Compound	System	Method	Summed spin population Σρ(Mg) [electrons]	Summed spin population Σρ(O) [electrons]	Summed spin population Σρ(Sc) [electrons]
periclase (magnesium oxide)	vacancy-Sc pair (V_Mg–Sc_Mg), q = +2, S = 3/2, approximately C_2v symmetry	HSE06 hybrid DFT	-0.06	3.06	0.00